PET-OMAD-S (machine-learned potential) run on InScY₂N₄ (Cm, no. 8), -1% biaxial strain in the (001) plane finished: cell volume per atom = 12.9 Å³ per atom